DFT results

| formula | space group | case | functional | remark | result |
|---|---|---|---|---|---|
| intermediate for Ta-O bond breaking in aqueous HF etching of Ta2O5 (cluster model TaO(OH)2-OTaO(OH)2) | - | no further explicit waters, etchant at 1 mol/L, a path on which the metal first binds the new group; at this point: with the bond whole and a new group other than water on the metal | B3LYP-D4/C-PCM | - | Ta-O distance (bond to the leaving group) 1.939 Å; Ta-F distance (new bond) 1.950 Å; angle between the new bond and the bond to the leaving group 177 degrees |
| α-quartz SiO2(0001) with 9.7 F per nm² | - | etch step (*O)SiF3 + Cl2(g) → *OCl + SiClF3(g) (Cl2 breaking the last Si-O back bond; once the site has reacted with 1 HF), 1.44 nm² cell | r²SCAN+rVV10 | this method missed its lab check on barriers; a lower path may exist | activation barrier (from the adsorbed state) 2.77 eV; transition-state energy (relative to the separated reactants) 2.52 eV; reverse barrier (from the adsorbed products) 1.27 eV; overall barrier (largest rise from any state to a later one, desorption included) 2.77 eV |
| Mo3Al | Pm-3n | interstitial P, under 1 bar each of PH3 and H2, if no compound forms | r²SCAN+rVV10 on rescaled r²SCAN geometries | not checked against measurements | log10 of the solubility in P atoms per host atom (100 °C) -55.2; log10 of the solubility in P atoms per host atom (400 °C) -30.1; log10 of the solubility in P atoms per host atom (800 °C) -18.4 |
| As2Se3 glass | - | one NO molecule, at one cell's lowest site, centred 2.7 Å from the nearest atom of the undisturbed glass, closest contact N to Se 2.91 Å | rev-vdW-DF2 on r²SCAN+rVV10 geometries | not checked against measurements; a learned potential made the glass; the search can miss sites where the gas takes an electron or reacts | solution energy (from the free gas, negative if bound) -0.32 eV |
| hexagonal La2O3 | - | (O(i)–Hf(La)) defect complex, charge +2, spin 1/2, about C1 symmetry, nucleus: La with 7 O at 2.32 to 2.73 Å, 2.65 Å from the atom with the most spin | DD-PBE0 on HSE06 geometries | - | net spin on the atom (in its Voronoi cell) 0.009 electrons |
| V_O with NH added, near the amorphous SiO2/amorphous InGaZnO4 interface | - | 1.6 Å into the amorphous SiO2 from interface 1 | DFT (r2SCAN) | one site in one model; not checked against measurements | binding energy (positive if bound) relative to a free NH radical (charge 0 before and after) 7.01 eV; binding energy (positive if bound) relative to a free NH radical (Fermi level at the VBM of amorphous InGaZnO4) 2.58 eV; binding energy (positive if bound) relative to a free NH radical (Fermi level at mid-gap of amorphous InGaZnO4) 4.09 eV; binding energy (positive if bound) relative to a free NH radical (Fermi level at the CBM of amorphous InGaZnO4) 5.60 eV |
| sixfold-coordinated site on GaF3(01-12) | - | reaction Ga(NMe2)* + 2 F* → Ga vacancy + GaF2(NMe2)(g) at a top Ga atom (originally bonded to 6 F), 2.01 nm² cell | rev-vdW-DF2//r²SCAN+rVV10 | not checked against measurements; a state may be metastable | desorption energy of the etch product 3.66 eV |
| diamond cubic Si | Fd-3m | (Sb(Si)–Sb(Si)) defect complex, net spin 0 μB at charge +2 and 1 μB at charge +1 | HISS | the pair isn't bound at some charges; depends on the cell's size; from an extrapolated curve; such barriers missed their lab check, and real ones can be far lower | classical capture barrier from the configuration-coordinate curves (electron capture at charge +2) 1.91 eV |